Computed values

4H-silicon carbide [P6$_{3}$mc, #186], vanadium incorporated on the C sublattice, 4H phase, k site of the C sublattice, charge state 0, spin moment 3 μ$_{B}$ per defect, V relaxed off-center as in a vacancy–interstitial complex, defect density 1e20 cm⁻³
functional: HSE06 (partly with r2SCAN force constants) + T-matrix and Boltzmann transport
remark: the same calculation in r2SCAN missed its lab check; leaves out scattering by the defect's spin or reorientation; from a small supercell, whose images affect the defect strongly
mean defect-induced phonon scattering rate at 2 THz: 0.45 ns⁻¹
mean defect-induced phonon scattering rate at 3 THz: 2.8 ns⁻¹
mean defect-induced phonon scattering rate at 4 THz: 13 ns⁻¹
mean defect-induced phonon scattering rate at 6 THz: 210 ns⁻¹
mean defect-induced phonon scattering rate at 8 THz: 240 ns⁻¹
mean defect-induced phonon scattering rate at 12 THz: 180 ns⁻¹